Calculated properties

Compound & Symmetry & Theory & Au-projected mean phonon frequency [cm^-1] & Ge-projected mean phonon frequency [cm^-1] & S-projected mean phonon frequency [cm^-1] \\
\hline
AuGeS & #31 & r2SCAN & 90 & 169 & 214 \\